DFT results

Task: estimate the AM05 result for In3Al2P3Sb2(11-20) (R3m, rhombohedral) (film 4.2 angstroms in thickness).
Answer: CBM depth below vacuum 3.47 eV

Q: What does HSE12s give for HfSnS3Se(110) (Imm2, orthorhombic) (film 15.6 angstroms in thickness)?
A: The calculated band-gap energy is 1.42 eV.

Q: What does DFT-PBEsol give for neutral interstitial helium in Ir3B2 (Fdd2, orthorhombic) (30-site supercell)?
A: The electronic density of states near the Fermi level (within about 0.4 eV) is 0.550 states/eV per atom.

Task: estimate the HSEsol result for the (11-20) surface of SnGeSeTe (R3m) (8.4 Å film).
Answer: ionization potential 5.16 eV